First-principles data

Compound & Case & Theory & Remark & Clamped-ion permittivity ε$_{∞}$,a & Optical dielectric constant along the b axis & ε^∞_cc \\
\hline
8-formula-unit perovskite BaTiO$_{3}$ cell containing 2 Nb in place of Ti and 1 vacant Ba site & most favorable arrangement found, cell and ions relaxed, space group Cm (No. 8), referred to pseudo-cubic axes a ≤ b ≤ c & DFT (PBEsol) & the same calculation in PBEsol on the r2SCAN+rVV10 structure missed its lab check & 5.95 & 5.95 & 5.92 \\